Computed values

Within DFT (LDA), Zn2Al2S2Se3 in P-3m1 is found to have a volume of 20.3 Å³/atom. Within HSEsol, rhombohedral ordered Cd0.6Zn0.4Te in R3m, no. 160 (+1.5% uniaxial strain along [11-20]) is found to have a volume of 31.7 Å³/atom.